Computed values

reaction 2 MoF6(g) + 4 (CH3)3CNH2(g) → Mo2N(s) + 4 CH3C(CH2)CH3(g) + 3/2 N2(g) + 12 HF(g); RPBE//rev-vdW-DF2 (remark: this method missed its lab check, putting depositions too far uphill); electronic reaction energy: 6.45 eV; reaction free energy with each gas at 1 bar (200 °C): -2.50 eV; reaction free energy with each gas at 1 bar (300 °C): -4.18 eV; reaction free energy with each gas at 1 bar (400 °C): -5.87 eV
the reaction W((CH3)3CN)2(N(CH3)2)2(g) + CH3CH(CH3)OH(g) → W(s) + 2 CH3C(CH3)NH(g) + CH3C(CH3)O(g) + 2 CH3NCH2(g) + 2 CH4(g); RPBE//rev-vdW-DF2 (remark: this method missed its lab check, putting depositions too far uphill); electronic reaction energy: 1.58 eV; reaction free energy with each gas at 1 bar (200 °C): -2.75 eV; reaction free energy with each gas at 1 bar (300 °C): -3.55 eV; reaction free energy with each gas at 1 bar (400 °C): -4.35 eV